Calculated properties

Q: What does optB88-vdW give for InLi (space group R-3m)?
A: The DOS within ~0.2 eV of E_F is 0.513 states/eV per atom and the E − E(Fd-3m) is 85.50 meV per atom.

Q: What does PBE give for RuNiAl2 (space group P4/mmm) (remark: without LO-TO splitting)?
A: The top zone-centre optical mode is 372 cm⁻¹.

Q: What does SevenNet-0 (machine-learned potential) give for a two-dimensional crystal of stannous oxide (SnO) (+1% biaxial strain in its plane)?
A: The strain energy is 1.582 meV per atom and the average in-plane stress (tensile positive) is 0.659 N/m.

Q: What does LDA give for WP2 (space group C2/m)?
A: The DOS within ~0.2 eV of E_F is 0.261 states/eV per atom.

Q: What does PBEsol give for ordered InP0.75As0.25 (space group R3m) (+2.25% shear strain between [1-100] and [0001])?
A: The strain energy is 1.125 meV per atom and the shearing stress (τ) is 0.617 GPa.

Q: What does r2SCAN give for NiPd4Pt3Si8 (space group Pm)?
A: The DOS within ~0.4 eV of E_F is 0.240 states/eV per atom.

Task: estimate the PBE result for Mg3Sc (space group Pm-3m) (on the lattice of ScIn3).
Answer: DOS within ~0.2 eV of E_F 0.922 states/eV per atom, modulus of rigidity (Hill average) 16.12 GPa, Hill Young's modulus E_H 42.87 GPa, stiffness matrix element C11 45.54 GPa, stiffness matrix element C12 40.26 GPa and stiffness matrix element C44 41.92 GPa

Q: What does r2SCAN give for SrNb2V2O11 (space group R-3m)?
A: The magnetic moment is 0.00 μB/atom.

Task: estimate the PBEsol result for Ni3Pd (space group Fm-3m).
Answer: DOS within ~0.2 eV of E_F 1.648 states/eV per atom, mean magnitude of the group velocity on the Fermi surface 2.157 10⁵ m/s, spin polarization around the Fermi energy -69.35 % and maximum spin magnetic moment on a single atom 0.676 Bohr magnetons

Q: What does PBEsol give for PtW3 (space group Pm-3m)?
A: The heat of formation is -0.02 eV atom⁻¹.

Q: What does LDA give for ordered Sc0.5Al0.5N (space group P3m1)?
A: The electron band mass is 1.06 mₑ.

Q: What does PET-OMat-S (machine-learned potential) give for NiRuGeSi (space group P21) (+1% uniaxial strain along [010], other dimensions held)?
A: The strain energy is 1.063 meV per atom and the tension-positive uniaxial stress is 2.559 GPa.